Calculated properties

When Li2CuW2O8 [P-1] (+3% uniaxial strain along [100], other dimensions held) is calculated with DFT (PBE), the average nearest-neighbor distance is 1.892 Å, the shortest Li–neighbor distance in the first coordination shell is 2.028 Å and the longest Li–X distance (X = first-shell neighbor) is 2.155 Å.